DFT results

r2SCAN gives Al2 Cr1 Cu1 Pt2 Ti2 (P4̄m2) an elastic shear modulus of 86.7 GPa, an elastic modulus of 225 GPa, a Poisson's coefficient ν of 0.30, a mass density of 9.65 g/cm^3, a bulk modulus B of 186 GPa and an A^U of 0.44.
Measurements on IrAsS (pyrite type, Pa-3) find a density of 10.23 g/cm³ (298 K, X-ray density). r2SCAN predicts that irarsite (IrAsS) (P2₁3) has an elastic shear modulus of 123 GPa, an elastic modulus of 301 GPa, a Poisson's coefficient ν of 0.22, a mass density of 10.1 g/cm^3, a bulk modulus B of 182 GPa and an A^U of 0.29.
r2SCAN predicts that As4 Be2 Ge1 Sn1 (I4̄) has an elastic shear modulus of 51.4 GPa, an elastic modulus of 125 GPa, a Poisson's coefficient ν of 0.21, a mass density of 5.03 g/cm^3, a bulk modulus B of 71.9 GPa and an A^U of 0.31.
r2SCAN gives Ba3 O9 Ru2 Sr1 (C2/c) an elastic shear modulus of 31.8 GPa, an elastic modulus of 85.9 GPa, a Poisson's coefficient ν of 0.35, a mass density of 6.02 g/cm^3, a bulk modulus B of 95.0 GPa and an A^U of 0.89.
r2SCAN gives Ca2 Co1 Ir2 (Immm) an elastic shear modulus of 42.9 GPa, an elastic modulus of 113 GPa, a Poisson's coefficient ν of 0.32, a mass density of 8.70 g/cm^3, a bulk modulus B of 96.9 GPa and an A^U of 0.91.
r2SCAN+rVV10 predicts that C₂H₁₂GaN₂O₁₁P₃ (Cc) has an elastic shear modulus of 22.1 GPa, an elastic modulus of 57.3 GPa, a Poisson's coefficient ν of 0.30, a mass density of 2.39 g/cm^3, a bulk modulus B of 41.9 GPa and an A^U of 1.2.
r2SCAN predicts that lanthanum arsenate (I4₁/amd) has an elastic shear modulus of 37.0 GPa, an elastic modulus of 100 GPa, a Poisson's coefficient ν of 0.36, a mass density of 5.13 g/cm^3, a bulk modulus B of 114 GPa and an A^U of 5.1.
r2SCAN gives Ba2 Mo1 O8 W1 (I4̄) an elastic shear modulus of 25.9 GPa, an elastic modulus of 68.5 GPa, a Poisson's coefficient ν of 0.32, a mass density of 5.62 g/cm^3, a bulk modulus B of 63.0 GPa and an A^U of 0.64.